Calculated properties

Ag4Ba2Bi3Sn (P-4m2) was studied in r2SCAN+rVV10, where its average Bader charge of Ba equals 1.31 e, its average Bader charge of Ag equals -0.31 e, its average Bader charge of Sn equals -0.09 e and its average Bader charge of Bi equals -0.43 e. Within r2SCAN+rVV10, CsHgNaSe (P4/nmm) is found to have an average Bader charge of Cs of 0.73 e, an average Bader charge of Na of 0.81 e, an average Bader charge of Hg of -0.04 e and an average Bader charge of Se of -1.50 e. CuRh2Zn (C2/m) was studied in DFT-r2SCAN, where its average Bader charge of Rh equals -0.30 e, its average Bader charge of Cu equals 0.16 e and its average Bader charge of Zn equals 0.44 e. Within DFT-r2SCAN, CsCuCdO2 (P2/c) is found to have an average Bader charge of Cs of 0.84 e, an average Bader charge of Cu of 0.49 e, an average Bader charge of Cd of 1.07 e and an average Bader charge of O of -1.20 e.